Simulation summary

[HSE06] baddeleyite-type HfO₂, Sn dopant on a Hf site paired with H at an interstitial site, charge 0, spin 1/2, about C1 symmetry, nucleus: O with 2 Hf at 2.02 to 2.10 Å and 1 Sn at 2.05 Å, 2.05 Å from the atom with the most spin (remark: this charge is never the stable one): isotropic ¹⁷O hyperfine coupling a = -70.8 MHz, axial ¹⁷O hyperfine coupling b (A∥ = a + 2b) = -10.8 MHz, quadrupole coupling eQVzz/h of ¹⁷O = -2.25 MHz, field-gradient asymmetry η = 0.45, net spin on the atom (in its Voronoi cell) = 0.069 electrons, net s spin on the atom (in its PAW sphere) = 0.008 electrons
[PBEsol on HSE06 geometries] quartz (SiO₂) [P3₂21], F dopant on an O site paired with F at an interstitial site, charge -1, spin 1/2, about C1 symmetry, nucleus: O with 2 Si at 1.60 to 1.69 Å, 3.41 Å from the atom with the most spin (remark: this charge is never the stable one): isotropic ¹⁷O hyperfine coupling a = -16.6 MHz, axial ¹⁷O hyperfine coupling b (A∥ = a + 2b) = -2.42 MHz, quadrupole coupling eQVzz/h of ¹⁷O = -5.38 MHz, net spin on the atom (in its Voronoi cell) = 0.024 electrons
[DD-PBE0 on HSE06 geometries] corundum (Al₂O₃), C dopant on an O site, charge +1, spin 1/2, about C1 symmetry, nucleus: O with 1 C at 1.56 Å and 3 Al at 1.86 to 2.06 Å, 1.56 Å from the atom with the most spin (remark: this charge is never the stable one): isotropic ¹⁷O hyperfine coupling a = -2.84 MHz, axial ¹⁷O hyperfine coupling b (A∥ = a + 2b) = -6.53 MHz, quadrupole coupling eQVzz/h of ¹⁷O = -8.55 MHz, net spin on the atom (in its Voronoi cell) = 0.026 electrons